{"compound": "orthorhombic MoO3", "method": "r²SCAN+rVV10", "formation energy [eV/atom]": -2.0, "experiment": "formation enthalpy = -1.931 eV/atom (molybdite, 298 K)"}
{"compound": "CuMnS2", "space_group": "R3m", "method": "r²SCAN", "remark": "the magnetic order is undecided", "magnetic moment per atom [μB/atom]": 1.0}
{"compound": "Al2SiTe(101)", "space_group": "I-42d", "method": "r²SCAN+rVV10", "remark": "may be polar", "surface energy γ [J m⁻²]": 0.9}
{"compound": "Be2Si3CN4", "space_group": "Cmc21", "method": "r²SCAN", "electron band mass [m0]": 0.54}
{"compound": "Yb3IrC4", "space_group": "C2/m", "method": "r²SCAN+rVV10", "volume [Å3/atom]": 15}
{"compound": "ZrAl2Ge", "space_group": "I4/mmm", "method": "r²SCAN", "crystal density [g/cc]": 5.23, "formation energy ΔE_cp relative to the most competing phases [meV/atom]": 36, "cohesive energy [eV/atom]": 4.66, "DOS at the Fermi level [per eV per atom]": 0.40}
{"compound": "Th3PaC4(110)", "space_group": "P4/mmm", "method": "r²SCAN+rVV10", "WF [eV]": 2.4}
{"compound": "Ni2NbBO6", "space_group": "Pnma", "method": "r²SCAN+U", "modulus of elasticity in shear [GPa]": 91, "elastic modulus (E) [GPa]": 235}
{"compound": "AlPaBr4Cl4", "space_group": "I-4", "method": "r²SCAN", "calculated band gap [eV]": 2.4}
{"compound": "Hf26Nb2Mo4C19N13", "space_group": "P4/mmm", "system": "neutral N vacancy defect (VN), nitrogen-rich environment", "method": "r²SCAN", "energy of formation [eV]": 3.9}
{"compound": "Mn4Pt12B", "space_group": "Im-3m", "system": "neutral Mn vacancy, Mn-rich", "method": "r²SCAN", "energy of formation [eV]": 2.8}
{"compound": "Ni5Ge(110)", "space_group": "Cmme", "method": "r²SCAN", "r2SCAN molecular adsorption energy of H2O [eV]": -0.48}
{"compound": "CsRbSn2I4Br2", "space_group": "P21", "method": "r²SCAN+rVV10", "volume [Å3/atom]": 42}
{"compound": "WO2", "space_group": "P42/mnm", "system": "(210) surface", "method": "r²SCAN+U", "surface energy γ [J m⁻²]": 1.8}
{"compound": "AcCoC2", "space_group": "Amm2", "method": "r²SCAN", "formation energy [eV/atom]": -0.2}
{"compound": "Th2Pd2Sn", "space_group": "P4/mbm", "method": "DFT-LDA", "formation energy [eV/atom]": -0.9}
{"compound": "CrPaO5", "space_group": "Pbcm", "method": "r²SCAN", "formation energy [eV/atom]": -2.9}
{"compound": "FeAl3O6", "space_group": "R3", "method": "HSE", "volume [Å3/atom]": 9}
{"compound": "CsBaNb22Bi4", "space_group": "P4mm", "method": "r²SCAN+rVV10", "calculated band gap [eV]": 0.0}
{"compound": "Pt8Pb(411)", "space_group": "I4/mmm", "method": "r²SCAN", "surface energy γ [J m⁻²]": 1.4}
{"compound": "TiCdAl2As4", "space_group": "I-4", "method": "r²SCAN", "calculated band gap [eV]": 1.1}
{"compound": "SrPd5P3", "space_group": "Cmcm", "method": "r²SCAN", "volume [Å3/atom]": 17}
{"compound": "NaTiVO4", "space_group": "Pnma", "system": "(001) surface", "method": "r²SCAN", "surface energy γ [J m⁻²]": 0.8}
{"compound": "Hf6Ge7Se7", "space_group": "Amm2", "method": "r²SCAN", "magnetic moment per atom [μB/atom]": 0.0}